DFT results

Eu2O2S (P-3m1); r2SCAN meta-GGA; CIELAB lightness: 38; a* coordinate in CIELAB color space: 9; colour coordinate b*: -7; CIELAB chroma: 11
Ti6Ga2As (P-62m); r2SCAN meta-GGA; shear modulus G: 77.3 GPa; modulus of elasticity: 195 GPa; transverse contraction ratio: 0.26; calculated density: 5.67 g cm⁻³; bulk modulus B: 135 GPa; universal anisotropy index A^U: 0.20